trigonal InB3N4(11-20) [#156], d_slab = 5.5 Å by PBEsol (remark: doubtful: the cells may differ in a second way, such as a distortion that only some of them made, so their differences needn't come from the stated change) => ionization potential 5.09 eV
Zr3S5Te [P31m], sheet, 3 layers by r²SCAN+D3(BJ) (remark: doubtful) => ionization potential 6.17 eV
trigonal CaBe2P2(10-11) [#164], d_slab = 8.7 Å by rSCAN => ionization potential 4.07 eV
orthorhombic Zn3S2Te(010) [#44], d_slab = 11.9 Å by LDA => ionization potential 5.33 eV